Simulation summary

hydroxylated cubic bixbyite In2O3(111) with 3.4 bridging OH groups per nm², reaction O-H* + MgCp2 → O-Mg(C5H5)* + CpH (first ligand exchange), 1.78 nm² simulation cell; r2SCAN+rVV10; R(H-C) in the transition-state geometry, new bond: 1.38 Å; R(Mg-O) in the transition-state geometry, new bond: 2.39 Å; TS bond length of the O–H bond that is cleaved: 1.31 Å; TS bond length r(Mg–C), shortest of 5 bonds broken in the reaction: 2.43 Å; length of the longest of 5 scissile Mg–C bonds in the TS geometry: 3.56 Å; lower bound on the imaginary frequency of the transition state: 1142 1/cm